Computed values

With r²SCAN+rVV10//rev-vdW-DF2, we obtain for the reaction H2O* + O* → 2 OH* on Mo(321) (remark: not checked against measurements) a ΔE_r (each adsorbed species calculated separately) of -1.05 eV. Calculations on the reaction HfCp(NMe2)3 → Hf(C5H5)(NMe2)2* + NMe2* (HfCp(NMe2)3 = (cyclopentadienyl)tris(dimethylamido)hafnium) at a full inhibitor layer of HCOOH (bound by HCOOH → CHO2* + ½ H2; 7.6 per nm²), less one molecule per cell, on clean (0001) facet of Ru (1.57 nm² periodic slab model) with r²SCAN+rVV10 (remark: not checked against measurements; the inhibitors move aside, over an unknown barrier) yield an adsorbed-product state energy with respect to the isolated reactants of -0.91 eV.